DFT results

| crystal | case | method | remark | impurity segregation energy at the most favourable site with respect to a substitutional lattice site in bulk RuAl (negative = exothermic) [eV] |
|---|---|---|---|---|
| substitutional Si at the Ru site of the Σ5 (310)[001] symmetric tilt grain boundary in CsCl-type RuAl | 1 solute atom per 0.84 nm² | PBEsol | not checked against measurements | -1.66 |